With PBE0-D3(BJ)//ωB97X-D3(BJ), we obtain for the addition MoO₂I₂(g) + HCl(g) → MoO(OH)ClI₂(g) (remark: not checked against measurements; part of the path wasn't followed, so the barrier may be higher) a singlet TS enthalpy relative to isolated reactants (T = 298 K) of 44.1 kJ mol⁻¹. With optB88-vdW//PBE0-D3(BJ), we obtain for the gas-phase reaction Al(CH3CH(CH2)CH3)3 → Al(CH3CH(CH2)CH3)2(CH3) + CH3CHCH2 (remark: the same calculation in ωB97M-V missed its lab check on main-group barriers) an activation enthalpy at 298 K (one step) of 129.1 kJ mol⁻¹. With PW6B95-D3(BJ)//ωB97X-D3(BJ), we obtain for gas-phase ligand exchange between WOCl₄ and Al(C₂H₅)₃ to form WO(C₂H₅)Cl₃ and Al(C₂H₅)₂Cl (remark: not checked against measurements) a singlet TS enthalpy relative to isolated reactants (T = 298 K) of -31.1 kJ mol⁻¹. With ωB97M-V//PBE0-D3(BJ), we obtain for the gas-phase reaction SiH3(NEt2) + H2O → SiH3(OH) + HNEt2 (remark: not checked against measurements; the barrier from the reactants' complex may be much higher) an enthalpy of activation, ΔH‡, at T = 298 K for a single step, with separated reactants as the zero of enthalpy of 62.5 kJ mol⁻¹, a single-step Gibbs energy of the transition state relative to separated reactants at 298 K and 1 bar of 113 kJ mol⁻¹, a single-step Gibbs energy of the transition state relative to separated reactants at 500 K and 1 bar of 147 kJ mol⁻¹ and a single-step Gibbs energy of the transition state relative to separated reactants at 700 K and 1 bar of 180 kJ mol⁻¹. Calculations on the gas-phase reaction SiH2(NHtBu)2 + HF → SiHF(NHtBu)2 + H2 with CCSD(T)//PBE0-D3(BJ) (remark: not checked against measurements; the barrier from the reactants' complex may be much higher) yield an enthalpy of activation, ΔH‡, at T = 298 K for a single step, with separated reactants as the zero of enthalpy of 115.6 kJ mol⁻¹. Calculations on the gas-phase reaction Ir(C5Me5)(cod) + NH3 → Ir(NH2)(cod) + C5Me5H (cod: 1,5-cyclooctadiene) with ωB97M-V//PBE0-D3(BJ) (remark: not checked against measurements; the saddle lies below the separated products; the functionals disagree widely; the barrier from the reactants' complex may be much higher) yield an enthalpy of activation, ΔH‡, at T = 298 K for a single step, with separated reactants as the zero of enthalpy of 191.2 kJ mol⁻¹, a single-step Gibbs energy of the transition state relative to separated reactants at 298 K and 1 bar of 243 kJ mol⁻¹, a single-step Gibbs energy of the transition state relative to separated reactants at 500 K and 1 bar of 279 kJ mol⁻¹ and a single-step Gibbs energy of the transition state relative to separated reactants at 700 K and 1 bar of 314 kJ mol⁻¹. With r²SCAN-D4//ωB97X-D3(BJ), we obtain for the gas-phase protolysis SiF4 + HCOOH → SiF3OCHO + HF (remark: the same calculation in ωB97M-V missed its lab check on activation energies; the saddle lies below the separated products) a singlet TS enthalpy relative to isolated reactants (T = 298 K) of 35.6 kJ mol⁻¹. With ωB97M(2)//PBE0-D3(BJ), we obtain for the gas-phase reaction Cr(iPr-amd)3 + H2O → Cr(OH)(iPr-amd)2 + HiPr-amd (iPr-amd: N,N'-diisopropylacetamidinato) (remark: not checked against measurements; the saddle lies below the separated products; the barrier from the reactants' complex may be much higher) an enthalpy of activation, ΔH‡, at T = 298 K for a single step, with separated reactants as the zero of enthalpy of 65.2 kJ mol⁻¹. Calculations on the gas-phase reaction AlH2(MeCp) → AlH + MeCpH (MeCpH: 1-methylcyclopentadiene) with PBE0-D3(BJ) (remark: the same calculation in ωB97M-V missed its lab check on main-group barriers; the saddle lies below the separated products; a bond opens before this saddle, over an unknown barrier) yield an activation enthalpy at 298 K (one step) of 201.6 kJ mol⁻¹ and a S(TS) − S(reactants) at 298 K and 1 bar, single step of -8 J/(mol K). With CCSD(T)//ωB97X-D3(BJ), we obtain for gas-phase ligand exchange between MoO₂Cl₂ and SiH(CH₃)₃ to form MoH(O)₂Cl and SiCl(CH₃)₃ (remark: not checked against measurements; its basis overbinds saddles with such heavy atoms, so the barrier is probably too low) a singlet TS enthalpy relative to isolated reactants (T = 298 K) of 76.1 kJ mol⁻¹. Calculations on the gas-phase reaction Si(nBu)F3 → SiHF3 + C4H8 (C4H8: 1-butene) with CCSD(T)//PBE0-D3(BJ) (remark: not checked against measurements) yield an enthalpy of activation at 298 K (one step) of 337.7 kJ mol⁻¹. Calculations on the gas-phase reaction Pb(NMe2)2 → PbH(NMe2) + MeN=CH2 with r²SCAN-D4//PBE0-D3(BJ) (remark: not checked against measurements) yield an enthalpy of activation at 298 K (one step) of 118.3 kJ mol⁻¹. With PBE0-D3(BJ), we obtain for the gas-phase reaction Zr(MeCp)2Me(OMe) + HF → Zr(MeCp)2F(OMe) + CH4 (remark: not checked against measurements; the reactants first form a complex; the barrier from the reactants' complex may be much higher) an enthalpy of activation, ΔH‡, at T = 298 K for a single step, with separated reactants as the zero of enthalpy of -2.4 kJ mol⁻¹ and an Eyring activation entropy of one step at 298 K and 1 bar, with separated reactants as reference of -156 J/(mol K). Calculations on the gas-phase protolysis IrCp(CO)2 + HI → IrI(CO)2 + CpH with r²SCAN-D4//ωB97X-D3(BJ) (remark: the same calculation in ωB97M-V missed its lab check on activation energies) yield a singlet TS enthalpy relative to isolated reactants (T = 298 K) of 86.6 kJ mol⁻¹. Calculations on the addition WOF₄(g) + N₂H₄(g) → W(NH₂NH)(OH)F₄(g) with CCSD(T)//ωB97X-D3(BJ) (remark: not checked against measurements; its basis overbinds saddles with such heavy atoms, so the barrier is probably too low) yield a singlet TS enthalpy relative to isolated reactants (T = 298 K) of 43.8 kJ mol⁻¹. Calculations on gas-phase ligand exchange between GeCl₄ and BH₃ to form GeHCl₃ and BH₂Cl with r²SCAN-D4//ωB97X-D3(BJ) (remark: not checked against measurements) yield a singlet TS enthalpy relative to isolated reactants (T = 298 K) of 27.1 kJ mol⁻¹. With ωB97M-V//PBE0-D3(BJ), we obtain for the gas-phase reaction Ga(nPr)3 → GaH(nPr)2 + propene (remark: this method missed its lab check) an enthalpy of activation at 298 K (one step) of 137.2 kJ mol⁻¹, a Δ‡G (one step, 298 K, 1 bar) of 137 kJ mol⁻¹, a Δ‡G (one step, 500 K, 1 bar) of 135 kJ mol⁻¹ and a Δ‡G (one step, 700 K, 1 bar) of 134 kJ mol⁻¹. Calculations on the gas-phase reaction Nb(OtBu)5 + H2O → Nb(OH)(OtBu)4 + tBuOH with PBE0-D3(BJ) (remark: not checked against measurements; the saddle lies below the separated products; the reactants first form a complex; the barrier from the reactants' complex may be much higher) yield an enthalpy of activation, ΔH‡, at T = 298 K for a single step, with separated reactants as the zero of enthalpy of -20.3 kJ mol⁻¹ and an Eyring activation entropy of one step at 298 K and 1 bar, with separated reactants as reference of -175 J/(mol K). Calculations on the protonolysis reaction Al(CH₃)₃(g) + HCOOH(g) → Al(HCOO)(CH₃)₂(g) + CH₄(g) with PBE0-D3(BJ)//ωB97X-D3(BJ) (remark: the same calculation in ωB97M-V missed its lab check on activation energies) yield a singlet TS enthalpy relative to isolated reactants (T = 298 K) of -84.6 kJ mol⁻¹. Calculations on gas-phase ligand exchange between B(CH₃)₃ and Si₂H₆ to form BH(CH₃)₂ and CH₃SiH₂SiH₃ with PW6B95-D3(BJ)//ωB97X-D3(BJ) (remark: not checked against measurements) yield a singlet TS enthalpy relative to isolated reactants (T = 298 K) of 101.2 kJ mol⁻¹. With PBE0-D3(BJ)//ωB97X-D3(BJ), we obtain for the gas-phase ligand exchange Al(CH3)2Cl + Si2H6 → AlH(CH3)Cl + CH3SiH2SiH3 (remark: not checked against measurements) a singlet TS enthalpy relative to isolated reactants (T = 298 K) of 79.6 kJ mol⁻¹. With rev-vdW-DF2//PBE0-D3(BJ), we obtain for the gas-phase reaction Al(CH3CH2CH2CH2)(CH3)2 → AlH(CH3)2 + CH3CH2CHCH2 (remark: the same calculation in ωB97M-V missed its lab check on main-group barriers; the saddle lies below the separated products) an activation enthalpy at 298 K (one step) of 94.7 kJ mol⁻¹. Calculations on the gas-phase reaction GaH2Me → GaH + CH4 with ωB97M-V//PBE0-D3(BJ) in PySCF (remark: not checked against measurements) yield an enthalpy of activation at 298 K (one step) of 275.5 kJ mol⁻¹. With optB88-vdW//PBE0-D3(BJ), we obtain for the gas-phase reaction SiCl3OCH(CH2N(CH3)2)(CH3) → CH3N(CH3)CH2CHCH2 + SiCl3OH (remark: the same calculation in ωB97M-V missed its lab check on main-group barriers) an activation enthalpy at 298 K (one step) of 194.3 kJ mol⁻¹. With r²SCAN-D4//PBE0-D3(BJ), we obtain for the gas-phase reaction ZrCl3(NEt2) → ZrCl3(NHEt) + C2H4 (remark: not checked against measurements) an enthalpy of activation at 298 K (one step) of 282.3 kJ mol⁻¹. Calculations on the gas-phase reaction GaH2Cl → GaH + HCl with PBE0-D3(BJ) (remark: not checked against measurements) yield an enthalpy of activation at 298 K (one step) of 208.4 kJ mol⁻¹ and a molar entropy of activation for one step at 298 K and 1 bar of 11 J/(mol K). With PBE0-D3(BJ), we obtain for the gas-phase reaction Hf(NMe2)4 + H2O → Hf(NMe2)3(OH) + HNMe2 (remark: not checked against measurements; the reactants first form a complex; the barrier from the reactants' complex may be much higher) an enthalpy of activation, ΔH‡, at T = 298 K for a single step, with separated reactants as the zero of enthalpy of -28.4 kJ mol⁻¹ and an Eyring activation entropy of one step at 298 K and 1 bar, with separated reactants as reference of -164 J/(mol K). With PW6B95-D3(BJ)//ωB97X-D3(BJ), we obtain for the gas-phase reaction HfI4 + Si(OH)(OSiH3)3 → Hf(OSi(OSiH3)3)I3 + HI (second reactant: a molecular model of a lone silanol; surface modeled: silica) (remark: not checked against measurements; another of the model's groups binds in the highest saddle, which may lie too low) a singlet TS enthalpy relative to isolated reactants (T = 298 K) of -30.9 kJ mol⁻¹. Calculations on the addition OsO₄(g) + Si₂H₆(g) → OsO₂(SiH₃O)₂(g) with CCSD(T)//ωB97X-D3(BJ) (remark: not checked against measurements; its basis overbinds saddles with such heavy atoms, so the barrier is probably too low) yield a singlet TS enthalpy relative to isolated reactants (T = 298 K) of 68.4 kJ mol⁻¹. With CCSD(T)//PBE0-D3(BJ), we obtain for the gas-phase reaction B(OMe)3 + HF → BF(OMe)2 + MeOH (remark: not checked against measurements; the barrier from the reactants' complex may be much higher) an enthalpy of activation, ΔH‡, at T = 298 K for a single step, with separated reactants as the zero of enthalpy of 75.5 kJ mol⁻¹. With ωB97M-V//PBE0-D3(BJ), we obtain for the gas-phase reaction AlH2(OMe) → AlH3 + HCHO (remark: not checked against measurements; the saddle lies below the separated products) an enthalpy of activation at 298 K (one step) of 183.4 kJ mol⁻¹, a Δ‡G (one step, 298 K, 1 bar) of 184 kJ mol⁻¹, a Δ‡G (one step, 500 K, 1 bar) of 185 kJ mol⁻¹ and a Δ‡G (one step, 700 K, 1 bar) of 185 kJ mol⁻¹. With PBE0-D3(BJ), we obtain for the gas-phase reaction SiEt(OMe)3 → SiH(OMe)3 + C2H4 (remark: not checked against measurements) an enthalpy of activation at 298 K (one step) of 337.0 kJ mol⁻¹ and a molar entropy of activation for one step at 298 K and 1 bar of -28 J/(mol K).